According to r2SCAN+U, rhombohedral Li<sub>2</sub>MnTeO<sub>6</sub> (space group R3) has a bulk modulus of 157 GPa.
According to r2SCAN meta-GGA, triclinic Ga<sub>7</sub>MoSi<sub>8</sub>O<sub>28</sub> (space group P1) has a bulk modulus of 128 GPa.
According to r2SCAN meta-GGA, tetragonal Ti<sub>2</sub>CrRh (space group P4/mmm) has a bulk modulus of 167 GPa.
At the r2SCAN meta-GGA level, Ba2AgAl7 (space group P4mm) shows a bulk modulus of 56 GPa.